First-principles data

Task: estimate the r2SCAN+U result for cubic SrAg₃Co₄O₁₂ [Im3̄].
Answer: unscreened plasma frequency 2.87 eV, rms Fermi velocity ⟨v_F²⟩^(1/2) 5.22 ×10⁵ m/s, ρ_0 × λ 31.9 ×10⁻¹⁶ Ω m² and spin polarisation of the current 100 %

Task: estimate the r²SCAN result for monoclinic Y₂PdSn₃ [Cm].
Answer: unscreened plasma frequency 3.02 eV, rms Fermi velocity ⟨v_F²⟩^(1/2) 3.76 ×10⁵ m/s, ρ_0 × λ 21.5 ×10⁻¹⁶ Ω m², ħω_p,min 2.66 eV, ω_p,max 3.31 eV and figure of merit ρλ along the optimal transport axis 16.9 ×10⁻¹⁶ Ω m²

Q: What does r²SCAN give for orthorhombic HfZr₂In₃ [Cmmm]?
A: The unscreened plasma frequency is 4.73 eV, the rms Fermi velocity ⟨v_F²⟩^(1/2) is 5.74 ×10⁵ m/s, the ρ_0 × λ is 13.1 ×10⁻¹⁶ Ω m², the ħω_p,min is 4.16 eV, the ω_p,max is 5.04 eV and the figure of merit ρλ along the optimal transport axis is 11.5 ×10⁻¹⁶ Ω m².

Q: What does r²SCAN give for orthorhombic Pd₇Au₃Zn₂ [Fmmm]?
A: The unscreened plasma frequency is 4.85 eV, the rms Fermi velocity ⟨v_F²⟩^(1/2) is 4.90 ×10⁵ m/s, the ρ_0 × λ is 11.8 ×10⁻¹⁶ Ω m², the ħω_p,min is 4.74 eV, the ω_p,max is 4.97 eV and the figure of merit ρλ along the optimal transport axis is 11.2 ×10⁻¹⁶ Ω m².

Task: estimate the r²SCAN result for trigonal Sc₃Mg₂Pd₄ [P3̄m1].
Answer: unscreened plasma frequency 3.63 eV, rms Fermi velocity ⟨v_F²⟩^(1/2) 3.42 ×10⁵ m/s, ρ_0 × λ 13.9 ×10⁻¹⁶ Ω m², ħω_p,min 3.23 eV, ω_p,max 3.81 eV and figure of merit ρλ along the optimal transport axis 13.1 ×10⁻¹⁶ Ω m²

Q: What does r²SCAN give for orthorhombic IrPtZn₆ [Pmm2]?
A: The unscreened plasma frequency is 5.56 eV, the rms Fermi velocity ⟨v_F²⟩^(1/2) is 7.55 ×10⁵ m/s, the ρ_0 × λ is 12.7 ×10⁻¹⁶ Ω m², the ħω_p,min is 3.98 eV, the ω_p,max is 7.17 eV and the figure of merit ρλ along the optimal transport axis is 7.94 ×10⁻¹⁶ Ω m².

Task: estimate the r²SCAN result for rhombohedral RbPt₄O₈ [R3̄m].
Answer: unscreened plasma frequency 0.49 eV, rms Fermi velocity ⟨v_F²⟩^(1/2) 0.54 ×10⁵ m/s, ρ_0 × λ 125 ×10⁻¹⁶ Ω m², ħω_p,min 0.16 eV, ω_p,max 0.59 eV and figure of merit ρλ along the optimal transport axis 89.6 ×10⁻¹⁶ Ω m²

Task: estimate the r²SCAN result for monoclinic La₂PtSi₂ [C2/m].
Answer: unscreened plasma frequency 1.90 eV, rms Fermi velocity ⟨v_F²⟩^(1/2) 2.76 ×10⁵ m/s, ρ_0 × λ 41.4 ×10⁻¹⁶ Ω m², ħω_p,min 1.49 eV, ω_p,max 2.11 eV and figure of merit ρλ along the optimal transport axis 34.6 ×10⁻¹⁶ Ω m²

Q: What does r²SCAN give for tetragonal La₂Pd₄AlSi₃ [P4̄m2]?
A: The unscreened plasma frequency is 4.10 eV, the rms Fermi velocity ⟨v_F²⟩^(1/2) is 4.56 ×10⁵ m/s, the ρ_0 × λ is 14.6 ×10⁻¹⁶ Ω m², the ħω_p,min is 2.36 eV, the ω_p,max is 4.74 eV and the figure of merit ρλ along the optimal transport axis is 11.1 ×10⁻¹⁶ Ω m².

Q: What does r²SCAN give for orthorhombic Eu₄PdPt₃ [Pmm2]?
A: The unscreened plasma frequency is 2.22 eV, the rms Fermi velocity ⟨v_F²⟩^(1/2) is 1.93 ×10⁵ m/s, the ρ_0 × λ is 34.6 ×10⁻¹⁶ Ω m², the ħω_p,min is 1.92 eV, the ω_p,max is 2.62 eV and the figure of merit ρλ along the optimal transport axis is 25.1 ×10⁻¹⁶ Ω m².

Task: estimate the r²SCAN result for orthorhombic W₃Mo₅ [Pmm2].
Answer: unscreened plasma frequency 7.73 eV, rms Fermi velocity ⟨v_F²⟩^(1/2) 8.63 ×10⁵ m/s, ρ_0 × λ 7.49 ×10⁻¹⁶ Ω m², ħω_p,min 7.67 eV, ω_p,max 7.84 eV and figure of merit ρλ along the optimal transport axis 7.24 ×10⁻¹⁶ Ω m²

Task: estimate the r²SCAN result for orthorhombic Cu₃Au₃Al₂ [Immm].
Answer: unscreened plasma frequency 7.61 eV, rms Fermi velocity ⟨v_F²⟩^(1/2) 10.7 ×10⁵ m/s, ρ_0 × λ 9.27 ×10⁻¹⁶ Ω m², ħω_p,min 6.91 eV, ω_p,max 7.94 eV and figure of merit ρλ along the optimal transport axis 8.61 ×10⁻¹⁶ Ω m²

Task: estimate the r²SCAN result for Y2Rh3PtSi4 [P-4m2].
Answer: unscreened plasma frequency 4.16 eV, rms Fermi velocity ⟨v_F²⟩^(1/2) 5.52 ×10⁵ m/s, ρ_0 × λ 16.3 ×10⁻¹⁶ Ω m², ħω_p,min 2.65 eV, ω_p,max 4.73 eV and figure of merit ρλ along the optimal transport axis 12.4 ×10⁻¹⁶ Ω m²

Task: estimate the r²SCAN result for tetragonal Ca₂Co₆P₅ [I4/mmm].
Answer: unscreened plasma frequency 2.80 eV, rms Fermi velocity ⟨v_F²⟩^(1/2) 2.97 ×10⁵ m/s, ρ_0 × λ 20.4 ×10⁻¹⁶ Ω m², ħω_p,min 1.87 eV, ω_p,max 3.16 eV and figure of merit ρλ along the optimal transport axis 16.1 ×10⁻¹⁶ Ω m²

Q: What does r²SCAN give for monoclinic Ni₈As₂P [C2/m]?
A: The unscreened plasma frequency is 3.25 eV, the rms Fermi velocity ⟨v_F²⟩^(1/2) is 3.35 ×10⁵ m/s, the ρ_0 × λ is 16.4 ×10⁻¹⁶ Ω m², the ħω_p,min is 2.69 eV, the ω_p,max is 3.52 eV and the figure of merit ρλ along the optimal transport axis is 13.9 ×10⁻¹⁶ Ω m².

Q: What does r²SCAN give for tetragonal CaRu₂GeSi [I4mm]?
A: The unscreened plasma frequency is 2.93 eV, the rms Fermi velocity ⟨v_F²⟩^(1/2) is 4.23 ×10⁵ m/s, the ρ_0 × λ is 25.0 ×10⁻¹⁶ Ω m², the ħω_p,min is 1.98 eV, the ω_p,max is 3.30 eV and the figure of merit ρλ along the optimal transport axis is 20.3 ×10⁻¹⁶ Ω m².

Task: estimate the r²SCAN result for D023 Cu₃Zn.
Answer: unscreened plasma frequency 7.98 eV, rms Fermi velocity ⟨v_F²⟩^(1/2) 11.2 ×10⁵ m/s, ρ_0 × λ 8.91 ×10⁻¹⁶ Ω m², ħω_p,min 7.26 eV, ω_p,max 8.32 eV and figure of merit ρλ along the optimal transport axis 8.21 ×10⁻¹⁶ Ω m²

Q: What does r²SCAN give for rhombohedral Rh₄CuGe₂ [R3̄m]?
A: The unscreened plasma frequency is 5.56 eV, the rms Fermi velocity ⟨v_F²⟩^(1/2) is 6.17 ×10⁵ m/s, the ρ_0 × λ is 10.5 ×10⁻¹⁶ Ω m², the ħω_p,min is 5.19 eV, the ω_p,max is 5.74 eV and the figure of merit ρλ along the optimal transport axis is 9.91 ×10⁻¹⁶ Ω m².

Q: What does r²SCAN give for orthorhombic La₂ZnGe₃ [Pmm2]?
A: The unscreened plasma frequency is 3.21 eV, the rms Fermi velocity ⟨v_F²⟩^(1/2) is 5.46 ×10⁵ m/s, the ρ_0 × λ is 27.3 ×10⁻¹⁶ Ω m², the ħω_p,min is 2.49 eV, the ω_p,max is 3.59 eV and the figure of merit ρλ along the optimal transport axis is 23.4 ×10⁻¹⁶ Ω m².

Q: What does r²SCAN give for SrRh2Zn2 [I4/mmm]?
A: The unscreened plasma frequency is 3.85 eV, the rms Fermi velocity ⟨v_F²⟩^(1/2) is 4.43 ×10⁵ m/s, the ρ_0 × λ is 17.0 ×10⁻¹⁶ Ω m², the ħω_p,min is 3.40 eV, the ω_p,max is 4.06 eV and the figure of merit ρλ along the optimal transport axis is 15.8 ×10⁻¹⁶ Ω m².

Task: estimate the r²SCAN result for rhombohedral La₃Pt₈Ge [R3m].
Answer: unscreened plasma frequency 2.87 eV, rms Fermi velocity ⟨v_F²⟩^(1/2) 3.73 ×10⁵ m/s, ρ_0 × λ 23.4 ×10⁻¹⁶ Ω m², ħω_p,min 2.79 eV, ω_p,max 3.02 eV and figure of merit ρλ along the optimal transport axis 21.7 ×10⁻¹⁶ Ω m²

Q: What does r2SCAN+U give for monoclinic Ba₂Cu₂SbO₆ [C2/m]?
A: The unscreened plasma frequency is 1.29 eV, the rms Fermi velocity ⟨v_F²⟩^(1/2) is 1.73 ×10⁵ m/s, the ρ_0 × λ is 51.9 ×10⁻¹⁶ Ω m², the ħω_p,min is 0.31 eV, the ω_p,max is 2.15 eV and the figure of merit ρλ along the optimal transport axis is 18.9 ×10⁻¹⁶ Ω m².

Task: estimate the r²SCAN result for orthorhombic ZrNi₂Pt [Cmcm].
Answer: unscreened plasma frequency 2.46 eV, rms Fermi velocity ⟨v_F²⟩^(1/2) 3.16 ×10⁵ m/s, ρ_0 × λ 35.0 ×10⁻¹⁶ Ω m², ħω_p,min 2.11 eV, ω_p,max 2.86 eV and figure of merit ρλ along the optimal transport axis 20.5 ×10⁻¹⁶ Ω m²

Task: estimate the r²SCAN result for Zr3Ir2CuZn2Al [Amm2].
Answer: unscreened plasma frequency 3.53 eV, rms Fermi velocity ⟨v_F²⟩^(1/2) 3.70 ×10⁵ m/s, ρ_0 × λ 16.8 ×10⁻¹⁶ Ω m², ħω_p,min 2.14 eV, ω_p,max 5.25 eV and figure of merit ρλ along the optimal transport axis 8.16 ×10⁻¹⁶ Ω m²